DFT results

DFT-HSE06 gives SnRaAs₂ in I4/mcm a calculated band gap of 0.3 eV.
DFT-r2SCAN gives ZrZnK₂S₄ in Cm a modulus of elasticity in shear of 25 GPa and an elastic modulus of 62 GPa.
TASK gives BiBa₃O₅ in C2 a calculated min. direct gap minus Eg (TASK mGGA) of 0.80 eV.
r²SCAN+rVV10 gives InTlTeO₆ in P4₂nm a modulus of elasticity in shear of 53 GPa and an elastic modulus of 144 GPa.
r²SCAN+U+rVV10 predicts that a (112)-oriented surface of Cu₂NaO₄ in I4₁/a has a surface energy per unit area of 0.6 J/m2.
DFT-HSE06 gives Hf₄TeO₁₀ in P1̄ a calculated band gap of 4.5 eV.
DFT-r2SCAN gives YAM (Al₂Y₄O₉) an incompressibility of 143 GPa.
DFT-r2SCAN predicts that Mn₃CoZn₃O₇ in P6₃ has a total magnetic moment per atom of 0.0 Bohr magnetons per atom.